- Al1 B1 N2 [R3m, rhombohedral]: TASK calculated smallest direct gap 5.088 eV
- Fe1 Ni2 Te4 [C2/m, monoclinic], P = 10 GPa: HSE06 calculated band gap 0.00 eV
- δ-TaNO, under biaxial strain of -0.75% in the (001) plane: PET-OMAD-S (machine-learned potential) energy relative to the unstrained cell 1.538 meV/atom, mean in-plane stress, positive in tension -2.527 GPa
- Mg2 Ni2 Y1 [I4/mmm, tetragonal]: PET-OMat-S (machine-learned potential) elastic constant C44 21.92 GPa, Poisson's ratio (Hill average) 0.354, longitudinal speed of sound in a polycrystal 4.689 km/s, transverse speed of sound in a polycrystal 2.232 km/s, elastic Debye temperature 283.6 K